Calculated properties

Task: estimate the GGA-PBEsol result for Au on the In site (Au_In) (4-fold site) in In3S4 (indium sulfide) in I41/amd (1 of 12 replaced).
Answer: substitutional energy -0.12 eV

Q: What does SG4 give for YSc3Sb3Te in Amm2 (remark: doubtful: it includes the strain energy of another functional's geometry)?
A: The ΔH_mix relative to Sc4Sb3Te (Cmmm) and Y4Sb3Te (Cmmm) is 11.10 meV per atom.

Q: What does HSE06 give for a neutral Sr interstitial in Sr2SnGe2 in P4/mbm (30-atom cell) (remark: doubtful: the cell's symmetry or starting geometry may have kept it from a lower structure)?
A: The DOS near EF (about ±0.4 eV) is 0.317 states/eV per atom.

Task: estimate the r²SCAN result for a tetragonal Heusler Rh2CoSb(100) slab (3.9 Å thick).
Answer: E_surf 1.66 J/m²

Task: estimate the LDA result for a Sc5As4Se(110) slab in I4/m (12.1 Å thick) (remark: doubtful: it includes the strain energy of another functional's geometry).
Answer: E_surf 1.37 J/m²

Task: estimate the HSE06 result for Cd on the Fe site (Cd_Fe) (site 2 of 2) in 6H-BaFeO3 (1 of 6 replaced) (remark: doubtful: the cell isn't fully relaxed).
Answer: DOS near EF (about ±0.4 eV) 0.053 states/eV per atom, spin polarisation near the Fermi level 99.99 %, net μ_spin per cell 18 μ_B and maximum spin magnetic moment on a single atom 3.984 μ_B

Task: estimate the HSE06 result for a (11-20)-oriented surface of CoPt2Cu2 intermetallic in R3m (6.7 Å thick).
Answer: E_vac − EF 4.52 eV

Q: What does HISS give for a (100) film of NiS2 (nickel sulfide) (approximately 9 Å thick, with O on the outermost S sites)?
A: The DOS near EF (about ±0.2 eV) is 0.453 states/eV per atom.